compound, symmetry, case, functional, maximum S²σ/τ at 300 K [×10¹⁰ W/(m K² s)], maximum S²σ/τ at 600 K [×10¹⁰ W/(m K² s)], maximum S²σ/τ at 900 K [×10¹⁰ W/(m K² s)]
VZn₂BiO₆, P-1, conduction electrons, HSE06 + SOC, 12, 17, 19